First-principles data

Calculations on InGa3O6 in Cm, monoclinic with r2SCAN yield a density ρ of 5.95 g/cm³, a decomposition energy ΔEd (compound minus competing phases) of 96 meV atom⁻¹ and a cohesive energy (E_coh) of 4.69 eV per atom.
With r2SCAN, we obtain for CoNiSb6 in C2/m, monoclinic a bulk elastic modulus of 85 GPa.